Computed values

* Si-doped m-Hf$_{0.75}$Zr$_{0.25}$O$_{2}$ (P21/c), 6.25 cat% Si, no applied stress, one SQS realization with cell contents Hf$_{23}$Zr$_{7}$Si$_{2}$O$_{64}$: r2SCAN+rVV10 mean q$_{B}$(Si) 3.29 e, mean q$_{B}$(Hf) 2.72 e, mean q$_{B}$(Zr) 2.69 e, mean q$_{B}$(O) -1.38 e